{"compound": "LiYPdSn", "space_group": "F-43m", "method": "BEEF-vdW", "Poisson's ratio (Hill)": 0.290, "longitudinal wave speed cL in a polycrystal [km/s]": 4.341, "aggregate shear-wave velocity VS [km/s]": 2.361, "Debye temperature derived from elastic moduli [K]": 291.7}